First-principles data

## hydroxylated α-cristobalite SiO2(101) (single silanols, 4.9 OH/nm²), band of the Si-O stretch of OH bonded to Hf and Si (one mode per cell) at the reacting site before the step O-HfCl3* + O → O-HfOCl2* + Cl (earlier: HfCl4 binds at O-H and loses Cl as HCl), 1.6 nm² supercell
DFT (PBEsol) results
remark: not checked against measurements; less sure, as it couples to atoms that were held
per-cell infrared absorption intensity for light polarized normal to the surface: 26 km/mol

## baddeleyite-type HfO2, S_O-Sc_Hf complex, charge +3, on the O site with 3 Hf at 2.04 to 2.14 Å, atom: O with 1 S at 1.64 Å, 2 Hf at 2.15 to 2.32 Å and 1 Sc at 2.39 Å, 1.6 Å from the defect
r²SCAN ΔSCF results
remark: such values missed their lab check
O 1s binding energy shift with respect to the corresponding site in the pristine bulk: 2.52 eV
O 1s core-level shift with respect to the site-averaged pristine bulk value: 2.27 eV
initial-state contribution to the O 1s core-level shift relative to the same site in the perfect crystal: 2.52 eV
screening contribution to the O 1s binding-energy shift with respect to the corresponding site in the pristine crystal: 0.00 eV

## SnO2(110) (rutile, clean surface), Mo atom (in F5Mo; bonded to 5 F, and to O of the surface) of reacted MoF6 (split into F5Mo (on O and Sn) and F (on Sn)), surface coverage 0.78 nm⁻²
r²SCAN ΔSCF on r²SCAN+rVV10 geometries results
remark: not checked against measurements; other products may be lower; less sure for a transition metal in a compound
initial-state term of ΔEB(Mo 3d5/2) relative to Mo attached to 6 F in MoF6 gas: -0.11 eV

## calcium- and titanium-codoped wurtzite Al0.67Sc0.33N, with 8.33% and 8.33% of cation sites occupied, respectively, zero pressure, one Al24Sc16Ti4Ca4N48 SQS, single-domain state
r²SCAN+rVV10 results
remark: functionals disagree widely
clamped-ion piezoelectric constant e33: -0.51 C m⁻²
internal-strain contribution to the piezoelectric constant e33: 3.43 C m⁻²